{"formula": "amorphous indium gallium zinc oxide with an atomic ratio of In:Ga:Zn = 1:3:6", "case": "O atom (bonded to 1 In, 1 Ga and 1 Zn; 2.88 Å from the defect) at an O vacancy (charge +2; the missing O was bonded to 1 Ga and 3 Zn; nearest metals Zn at 2.0 Å, Zn at 2.1 Å, Zn at 2.1 Å, Ga at 2.5 Å and Zn at 3.2 Å)", "xc": "HSE06 on r2SCAN geometries", "remark": "such values missed their lab check; a learned potential made the glass", "C_Q(¹⁷O) [MHz]": 5.23}
{"formula": "single Cu adatom at a square-microfacet (A-type) step on the Zr(0001) surface", "xc": "transition-state theory on PBEsol", "remark": "the same calculation in r2SCAN+rVV10 missed its lab check on barriers", "Γ_hop per path on the terrace at 25 °C [s⁻¹]": 4.6e+10}
{"formula": "rutile tin dioxide", "case": "complex formed by the Sn vacancy and a Ta-for-Sn substitution, charge -2, spin 1/2, about C1 symmetry, nucleus: Ta with 6 O at 1.82 to 2.15 Å, part of the defect, 5.03 Å from the atom with the most spin", "xc": "PBEsol on HSE06 geometries", "net unpaired spin inside the atomic Voronoi polyhedron [electrons]": 0.000}
{"formula": "amorphous In-Zn oxide (In:Zn = 5:1)", "case": "In atom (bonded to 6 O; 3.62 Å from the defect) at interstitial H (charge +1; as a hydroxyl; nearest metals Zn at 2.4 Å, In at 2.7 Å, In at 2.8 Å, In at 3.0 Å and In at 3.5 Å)", "xc": "r2SCAN", "remark": "such values missed their lab check, which had only other elements; a learned potential made the glass; the sign means little, as η is near 1", "¹¹⁵In NMR quadrupolar coupling parameter C_Q [MHz]": -96, "asymmetry ηQ of the quadrupole coupling tensor": 0.92}
{"formula": "interstitial O near the SiO2/GaN interfaces on both polar faces", "case": "0.2 Å into the GaN from interface 1, the Ga face, (0001), of GaN against SiO2, bonded to 4 Ga at charge +2, bonded to 3 Ga at charge -2", "xc": "TASK", "remark": "one site in one model; not converged with the cell's size; its depth differs with its charge; the same calculation in HSE06 missed its lab check", "effective Hubbard correlation energy U of the defect at charge -1 [eV]": 1.09}
{"formula": "magnesium oxide (MgO)", "case": "N-for-O substitution, net magnetization 2 μB (q = +1), 1 μB (q = 0)", "xc": "DD-r2SCAN", "remark": "such values missed their lab check", "vertical emission energy for radiative capture of an electron by the defect in charge state +1 [eV]": 5.10, "vertical photoionization energy for electron emission from charge state 0 [eV]": 7.75, "vertical transition energy for radiative hole capture, initial charge state 0 [eV]": 0.87, "vertical excitation energy from the VBM to the defect level, initial charge state +1 [eV]": 3.52}
{"formula": "hydroxylated monoclinic ZrO2(-111), with 4.5 bridging OH per nm²", "case": "reaction O-H* + AlCl3 → O-AlCl2* + HCl (first ligand exchange), periodic cell with a 1.33 nm² cross section", "xc": "HSE06-D3(BJ)//r2SCAN+rVV10", "remark": "r2SCAN+rVV10 missed its lab check on barriers; no saddle was found", "E_act (adsorbed reactants → TS) [eV]": 1.60}
{"formula": "Y2Si2O7 in the amorphous state", "case": "reaction Y-O + NH3 → Y-NH2 + H-O of one molecule with one Y-O bond, at one representative 2.3 Å Y–O bond, attacked Y coordinated by 7 O, leaving O by 4 Y at 98°, 105° and 125° to that bond", "xc": "r2SCAN+rVV10", "remark": "not checked against measurements; a learned potential made the glass; other bonds change too; the search is unsure in glasses with a metal", "relative energy ΔE of the reactant complex (free gas + empty glass = 0) [eV]": -0.38}
{"formula": "amorphous indium gallium zinc oxide with an atomic ratio of In:Ga:Zn = 2:1:3", "case": "In atom (bonded to 6 O; 3.60 Å from the defect) at an O vacancy holding one H (charge -1; as H on metal; the missing O was bonded to 2 In and 2 Zn; nearest metals Zn at 1.5 Å, In at 1.7 Å, Zn at 2.1 Å, In at 2.5 Å and In at 3.5 Å)", "xc": "HSE06 on r2SCAN geometries", "remark": "such values missed their lab check, which had only other elements; a learned potential made the glass; it may ionize in a larger cell; metals trap two of the electrons, and in HSE06 such forms are almost never as stable as charge +1", "¹¹⁵In NMR quadrupolar coupling parameter C_Q [MHz]": 176}
{"formula": "siloxane-bridged bare quartz SiO2(0001) (α phase)", "case": "one impact of a neutral 25 eV Ar atom, incident along the normal, aimed at a point 0.1 Å from the highest Si atom, on a line that passes 1.57 Å from O at the top and 1.51 Å from O 0.1 Å below the top, slab at 0 K, depths below the host's highest atom, negative above it", "xc": "r2SCAN molecular dynamics", "remark": "one trajectory, not a mean", "change in potential energy ΔU at t = 57.5 fs [eV]": 11.40, "change in potential energy ΔU at t = 74 fs [eV]": 10.34, "change in potential energy ΔU at t = 115.4 fs [eV]": 12.03, "change in potential energy ΔU at t = 530.5 fs [eV]": 3.00}
{"formula": "O diffusion along the symmetric tilt grain boundary of hcp Ti with boundary plane (10-12) and tilt axis [1-210]", "xc": "r2SCAN", "remark": "this method missed its lab check; the host has moments that may be an artifact", "ΔE_sub of O relative to the most stable O state there [eV]": 2.07}
{"formula": "amorphous ternary oxide containing gallium and zinc in a mole ratio of 2 to 1", "case": "Zn atom (neighbours O at 1.93, 1.96 and 2.00 Å; H at 1.65 Å; nearest metal Ga at 2.81 Å; 1.65 Å from the defect) at interstitial H (charge -1; as H on metal; nearest metals Zn at 1.7 Å, Ga at 1.7 Å, Ga at 2.8 Å, Ga at 3.0 Å and Ga at 3.4 Å)", "xc": "r2SCAN ΔSCF", "remark": "not checked against measurements; a learned potential made the glass; usually not the lowest form at this charge; without the cell's charged background, about 0.2 eV higher per unit of positive charge", "ΔEB(Zn 2p) with respect to the pristine-film Zn average [eV]": 0.75}
{"formula": "clean (110) surface of tungsten", "case": "surface W atom (bonded to 10 W, and to Si of the adsorbate; level with the adsorbate-free surface's top heavy atom) beside the adsorbed product of the step SiH3* → SiH2* + H* (earlier: SiH4 dissociates at its bond to H), adsorbed at an areal density of 0.88/nm²", "xc": "RPBE ΔSCF on r2SCAN+rVV10 geometries", "remark": "its lab check passed, but had no case like this; the product may have lower forms", "binding energy of the W 4f7/2 photoemission line (zero at the Fermi level, calibrated using one measured line) [eV]": 31.23, "XPS chemical shift of W 4f7/2 from the substrate component [eV]": -0.16}
{"formula": "CH2CHNCCH2 adsorbate on the Co/Si-terminated CoSi2(110) facet", "xc": "r2SCAN+rVV10//rev-vdW-DF2", "remark": "the same calculation in rev-vdW-DF2 missed its lab check; the surface itself rearranges", "adsorption energy, with more negative values meaning stronger binding [eV]": -3.44, "ΔE_form with CH4, NH3 and H2 gases as the energy reference [eV]": 4.44}
{"formula": "the reaction CHOH* → COH* + H* on Si-terminated ZrSi2(021) (axes c < a < b)", "xc": "rev-vdW-DF2", "remark": "not checked against measurements", "reaction energy with each species adsorbed separately [eV]": 0.08}
{"formula": "rearranged form of fluorinated monoclinic HfO2(-111), with F, after adsorbing 6.1 HF per nm²", "case": "reaction HF(g) → HF(surface, split or whole), 1.31 nm² cell", "xc": "RPBE//r2SCAN+rVV10", "remark": "not checked against measurements; a rebuilt layer, which a real surface needn't reach", "average ΔE of reaction over the coverage range from zero to the present coverage [eV]": -0.82, "ΔEr averaged over the coverage interval starting at 4.6 nm⁻² and ending at this coverage [eV]": -0.69}
{"formula": "GaN(0001), with three Cl for every four top Ga atoms", "case": "reaction Ga(dmae)* + Cl* + Hdmae(g) → Ga(dmae)2* + HCl(g) (dmae = 2-dimethylaminoethoxide) at a top Ga atom (originally bonded to 3 N and 2 Cl), 1.05 nm² cell", "xc": "r2SCAN+rVV10", "remark": "not checked against measurements; a state may be metastable; crowded by its periodic images; the polar slab has an unscreened field", "ΔE of ligand uptake [eV]": 0.44}
{"formula": "Ti on Ga's site with added H near the interface of amorphous Al2O3 on β-Ga2O3(-201)", "case": "2.3 Å from interface 1 on the β-Ga2O3 side", "xc": "HSE06", "remark": "one site in one model; its depth differs with its charge; not checked against measurements", "passivation reaction energy (negative if exothermic) exchanging atoms with H2 molecules (Fermi level at mid-gap of β-Ga2O3) [eV]": -0.89}
{"formula": "shorted FeCAP made of (001)-oriented Pca21 ZrO2 and (111)-oriented, titanium-terminated TiN electrodes", "case": "8 cation planes thick, rock-salt TiN strained to fit the film, abrupt single-domain model, polarization counted from cubic fluorite, with 1/2 O added and 1/2 H added for each outermost cation at its top interface, polarized away from the top interface", "xc": "PBEsol on r2SCAN+rVV10 geometries", "remark": "the same calculation in HSE06 missed its lab check; a band edge is near the Fermi level in r2SCAN+rVV10, so carriers may spill into the film; electrons in the film probably pin an interface's barrier", "electron Schottky barrier height with polarization pointing away from the interface [eV]": 0.70, "electron barrier Φe at the interface with positive bound polarization charge [eV]": 0.22, "depth of the valence-band maximum below the electrode Fermi level (P away from the interface) [eV]": 3.16, "p-type Schottky barrier with polarisation pointing towards the interface [eV]": 3.64}
{"formula": "zinc-blende SiGe", "case": "complex formed by a Sn-for-Ge substitution and a Sb-for-Si substitution, an ordered alloy, charge +1, atom: Sn with 3 Si at 2.53 Å and 1 Sb at 2.75 Å, part of the defect", "xc": "HSE06 ΔSCF on r2SCAN geometries", "remark": "such values missed their lab check, which had only other elements; the reference defect: metastable, as the same atoms form a lower defect; one k-point can split like atoms by about 0.3 eV", "ΔEB(Sn 3d) relative to Sn_Ge (q = 0) [eV]": 0.53}
{"formula": "monoclinic P21/c Hf0.5Zr0.5O2 (001) film sandwiched between short-circuited Rh(110) electrodes", "case": "8 cation planes thick, ordered alloy, clamped to the polar phase's lattice, twofold axis a along the polar phase's long axis, fcc Rh strained to fit the film, abrupt single-domain model", "xc": "LDA on r2SCAN+rVV10 geometries", "remark": "not checked against measurements", "energy relative to the same capacitor with the film in the polar phase [meV per formula unit]": -31, "part of the energy relative to the polar capacitor that comes from the two interfaces and the field [J/m2]": 0.10}
{"formula": "amorphous ternary oxide containing indium and zinc in a mole ratio of 1 to 2", "case": "O vacancy with one H 2.0 Å away (charge 0; as H on metal; the missing O was bonded to 2 In and 2 Zn; the metals nearest to the vacant site are Zn at 1.9 Å, In at 2.0 Å, In at 2.2 Å, Zn at 3.0 Å and Zn at 3.3 Å)", "xc": "HSE06", "remark": "not checked against measurements; a learned potential made the glass; it may ionize in a larger cell", "energy relative to the average of the two neighboring charge states (positive if this form is never stable) [eV]": 1.06}
{"formula": "InN (10-10) surface, otherwise clean", "case": "reaction NH3(g) + Cl* → NH2* + HCl(g) (exchange with a surface group; the molecule's H atom bonds to the surface group's Cl atom, and the rest of the molecule stays on the surface) at a surface In atom, with an H-terminated N neighbour, 1.61 nm² supercell", "xc": "RPBE//r2SCAN+rVV10", "remark": "not checked against measurements; a higher saddle may lie on the way; the barrier may be largely the molecule's release from another site; the products lie above the transition state; the saddle covers only part of the step; the saddle may be that of another motion", "barrier height referenced to the adsorbed state [eV]": 1.08, "ETS − E(separated reactants) [eV]": -0.01, "energetic span of the reaction path, desorption included (largest rise from any state to a later one) [eV]": 2.08}
{"formula": "F diffusion along the Σ3 (112)[1-10] symmetric tilt grain boundary in bcc Mo", "xc": "RPBE", "remark": "the same calculation in r2SCAN missed its lab check", "ΔE_sub of F relative to the most stable F state there [eV]": 0.00, "relative energy of interstitial F, referenced to the most stable F state there [eV]": 0.04}